Within r2SCAN, YPd3S4 (Pm-3n, cubic) is found to have a mean Bader charge (Y) of 2.07 e, a mean Bader charge (Pd) of 0.30 e and a mean Bader charge (S) of -0.74 e.
Pd5PtCu2 (Pbam, orthorhombic) was studied in r2SCAN, where its mean Bader charge (Pd) equals -0.07 e, its mean Bader charge (Pt) equals -0.33 e and its mean Bader charge (Cu) equals 0.35 e.
Ca2La2CuTi3O12 (P4/mmm, tetragonal) was studied in r2SCAN+U, where its mean Bader charge (Ca) equals 1.62 e, its mean Bader charge (La) equals 2.17 e, its mean Bader charge (Cu) equals 1.16 e, its mean Bader charge (Ti) equals 2.35 e and its mean Bader charge (O) equals -1.32 e.
LiSc5S8 (F-43m) was studied in r2SCAN, where its mean Bader charge (Li) equals 0.89 e, its mean Bader charge (Sc) equals 1.89 e and its mean Bader charge (S) equals -1.29 e.
Within r2SCAN, Nb2V3Mo6 (C2/m, monoclinic) is found to have a mean Bader charge (Nb) of 0.20 e, a mean Bader charge (V) of 0.56 e and a mean Bader charge (Mo) of -0.35 e.
Sc2Pd2Au (C2/c, monoclinic) was studied in r2SCAN, where its mean Bader charge (Sc) equals 1.63 e, its mean Bader charge (Pd) equals -1.00 e and its mean Bader charge (Au) equals -1.26 e.
CaLa3Co (C2/m, monoclinic) was studied in r2SCAN, where its mean Bader charge (Ca) equals 0.72 e, its mean Bader charge (La) equals 0.33 e and its mean Bader charge (Co) equals -1.69 e.
Within r2SCAN, CuScSnSe2S (Cmcm) is found to have a mean Bader charge (Cu) of 0.37 e, a mean Bader charge (Sc) of 1.79 e, a mean Bader charge (Sn) of 1.09 e, a mean Bader charge (Se) of -1.05 e and a mean Bader charge (S) of -1.16 e.